Compound, System, Functional, Remark, Result
the aqueous cleavage of the W-O bond of WO2(OH)-OWO2OH (a cluster model of WO3) by water, "2 further explicit waters, in pure water, hydrolysis", ωB97M-V/SMD//B3LYP-D4, "this method missed its lab check; in ωB97M-V/SMD it lies below a neighboring minimum, so is no barrier from that side; includes the metal's uptake of water; the metal may hold too few waters; forms with a further bridge, which can be much lower, were left out", ΔG_TS relative to the free reactants for W–O bond scission at 25 °C -7.4 kJ mol⁻¹
wet chemical oxidation of the Si-Si bond of Si(SiH₃)(OH)₂-SiH₃ (Si cluster model) with aqueous H₂SO₅, "1 mol dm⁻³ preassociated etchant, 3 further water molecules treated explicitly, oxidation in one elementary step", ωB97M-V/SMD//B3LYP-D4, this method missed its lab check, "ΔG‡ relative to separated reactants for 2 Si-O bonds forming, Si-Si bond breaking, O-O bond breaking and 2 H transfers, 25 °C 93.6 kJ mol⁻¹"
the aqueous cleavage of the Ge-Si bond of GeH2(SiH3)-SiH3 (a cluster model of SiGe) by F⁻, "no further explicit waters, etchant at 1 mol/L, direct path with no adduct", ωB97M-V/C-PCM//B3LYP-D4, "this method missed its lab check; no saddle was found, so a constrained structure stands in for it; with so few waters the separated reactants lie too high, so the etchant seems too reactive", transition-state free energy relative to infinitely separated reactants at 25 °C (Ge–F bond forms as Ge–Si bond breaks) 97.2 kJ mol⁻¹
aqueous-phase H₂O₂ oxidation of the Ge-Ge bond in a Ge(SiH₃)₂(OH)-GeH₃ cluster representing SiGe, "single-step oxidation in 1 M etchant, 3 extra water molecules treated explicitly", LC-ωPBE-D3(BJ)/SMD//B3LYP-D4, this method missed its lab check, "ΔG‡ (separated-reactant reference), 2 Ge-O bonds form while Ge-Ge and O-O break, 25 °C 169.3 kJ mol⁻¹"